Calculated properties

compound, functional, remark, log10 k_fwd (s⁻¹) at 200 °C, log10 k_fwd (s⁻¹) at 300 °C, log10 k_fwd (s⁻¹) at 400 °C, "300 °C reverse rate constant per site at unit coverages, log10(k/s⁻¹)"
dissociation step *Ru(C2H4)Cl3 → *RuCl3 + *C2H4 on the (0001) facet of Ru, harmonic transition-state theory on RPBE//rev-vdW-DF2, further bonds break past the saddle, 7.2, 8.3, 9.0, 8.7